We ran SOGGA on Mg2WAu3 [P4/mmm] (remark: without LO-TO splitting) and found that its ω_max(Γ) is 264 1/cm.
When Au2WTi3 [P4/mmm] is calculated with MACE-MPA-0 (machine-learned potential), the GH is 53.05 GPa, the E_Hill is 141.9 GPa, the elastic stiffness c11 is 207.3 GPa, the elastic stiffness c12 is 119.2 GPa, the elastic stiffness c13 is 124.1 GPa and the elastic stiffness c33 is 165.8 GPa.